Simulation summary

Mo7W2Ir3Pt3Al9 (space group P1) by r²SCAN -> mean distance from W to its 12 nearest neighbours 2.829 Å